DFT results

monoclinic PbMn2O3 (C2/c) was studied in r2SCAN+U, where its formation energy from the elements equals -1.68 eV/atom.

Li2Cr2Si2O11 (R3) was studied in r²SCAN, where its ρ equals 2.39 g/cm^3, its formation energy with respect to competing phases equals 20 meV per atom and its cohesive energy equals 5.31 eV/atom.

triclinic RbNaBe2F6 (P-1) was studied in r²SCAN, where its total magnetic moment per atom equals 0.00 Bohr magnetons per atom.

Within HSE, rhombohedral YZnPO (R-3m) is found to have a calculated band gap of 2.05 eV.

LiLuS2 (R-3m) was studied in an optimally tuned hybrid with spin-orbit coupling, where its calculated band gap equals 3.47 eV.

tetragonal CuAuIn2Te4 (P-421m) was studied in r2SCAN+rVV10, where its mean atomic volume equals 31.2 A^3/atom.

hexagonal Hf3Ta2Ir3 (P63/mcm) was studied in r²SCAN, where its formation energy from the elements equals -0.81 eV/atom.

triclinic K2HP3O9 (P1) was studied in r²SCAN, where its r2SCAN high-frequency relative permittivity equals 2.05.

In the lab, BCl3 (hexagonal, P63) shows a density of 1.8 g/cm³ (calculated from crystal structure). BCl3 (P63/m) was studied in r2SCAN+rVV10, where its ρ equals 1.96 g/cm^3, its formation energy with respect to competing phases equals -358 meV per atom and its cohesive energy equals 3.73 eV/atom.

trigonal TlMnIO6 (P312) was studied in r²SCAN, where its calculated band gap equals 1.80 eV.

Within r²SCAN, tetragonal BaAuGe3 (I4mm) is found to have a total magnetic moment per atom of 0.00 Bohr magnetons per atom.

tetragonal KPb2I5 (I4/mcm) was studied in HSE, where its calculated smallest direct gap equals 2.66 eV.

tetragonal AcCuNb2O7 (P4/mmm) was studied in r²SCAN, where its formation energy from the elements equals -2.82 eV/atom.

Within r2SCAN+U, Rb2KCrF6 (Fm-3m) is found to have a total magnetic moment per atom of 0.30 Bohr magnetons per atom.

rhombohedral Tm2S3 (R-3c) was studied in HSE (remark: 4f levels left out), where its calculated smallest direct gap equals 3.79 eV.

orthorhombic CuAlSe2 (Pmc21) was studied in HSE, where its formation energy from the elements equals -0.80 eV/atom.